Simulation summary

* rutile TiO₂: DFT (PBEsol) static dielectric constant κ 441.3 [measured: static permittivity 100 (rutile, 298 K)]
* wurtzite BeO, +3.38% shear, axes [0001] and [112̄0]: DFT (PBEsol) static dielectric constant κ 7.1 [measured: unstrained BeO (P63mc): static permittivity 6.5 (298 K)]
* BNbO4 (space group I41/amd): DFT (r2SCAN) static dielectric constant κ 16.8
* K₄GeCS₆ (space group P6̄2m): DFT (r2SCAN) static dielectric constant κ 6.0
* ScGaAl₂N₄ (space group Pm), +0.8% (001) biaxial strain: DFT (PBE) static dielectric constant κ 10.8
* KZnLaH₆ (space group P3m1): DFT (PBEsol) static dielectric constant κ 25.1
* Ba2HfTiO6 (space group Fm-3m): DFT (PBEsol) static dielectric constant κ 74.1 [measured: BaHf0.5Ti0.5O3 (alloy, amorphous): static permittivity 18 (film, at 100 kHz, as deposited at 400 C, approximate, capacitance-voltage)]
* HfAsI (space group P3m1), -1% (0001) biaxial strain: PBE+D3(BJ) static dielectric constant κ 20.8
* ScAl₃O₆ (space group P3̄m1), under 8 GPa pressure: DFT (PBE) static dielectric constant κ 13.8
* Sr₂TiPbO₆ (space group I4/m): DFT (PBEsol) static dielectric constant κ 42.9
* LuBi₂O₄Cl (space group P4/mmm), -1.5% (001) biaxial strain: DFT (PBE) static dielectric constant κ 23.5
* tetragonal PbTiO₃ (space group P4mm): DFT (PBEsol) static dielectric constant κ 77.7 [measured: static permittivity 200 (ceramic, approximate)]